First-principles data

compound & space group & case & functional & quadrupole coupling eQVzz/h of ²⁷Al [MHz] & net spin on the atom (in its Voronoi cell) [electrons] \\
\hline
AlN (aluminum nitride) & - & sodium at the aluminum position (Na$_\text{Al}$), charge 0, spin 1, about Cs symmetry, nucleus: Al with 4 N at 1.87 to 1.91 Å, 1.91 Å from the atom with the most spin, mean of 2 alike & DD-PBE0 on HSE06 geometries & 6.31 & 0.000 \\
alpha-Al2O3 & R-3c & Ca on Al's site next to a vacancy of O, charge +2, spin 1/2, about C1 symmetry, nucleus: Al with 6 O at 1.85 to 1.95 Å, 1.94 Å from the atom with the most spin & DD-PBE0 on HSE06 geometries & 5.43 & -0.005 \\